* Ba2HfZrO6 (P4/mmm, No. 123): GGA-PBE unit cell dimension a 5.966 Å, length of lattice vector c 4.218 Å, theoretical density 7.082 g/cm³, mean nearest-neighbour distance 2.278 Å, minimum first-shell coordination distance d_min of O 2.098 Å, maximum first-shell O–neighbour separation r_max 2.120 Å
* AlP (Pa-3, No. 205): GGA-PBEsol stiffness matrix element C44 51.43 GPa
* Ca2SnZrO6 (Fm-3m, No. 225): PBE0@PBE calculated band gap E_g 6.19 eV
* SnPbCd2Zn4Te8 (Pm, No. 6), (010) biaxial strain, ε = +1.2%: GGA-PBE average volume per atom 34.4 Å³ per atom